r2SCAN+U+rVV10 predicts that C20H28CoNa2O26 (P-1) has a stiffness coefficient c45 of -4.7 GPa, a stiffness coefficient c46 of 0.0 GPa and a stiffness coefficient c56 of 0.5 GPa.